FeGa7N (I4mm, no. 107) / SevenNet-0 (machine-learned potential) (remark: doubtful: the cell and its end members may not have kept one structure) / energy of mixing from Fe8N and Ga8N in the I4/mmm structure 34.87 meV/atom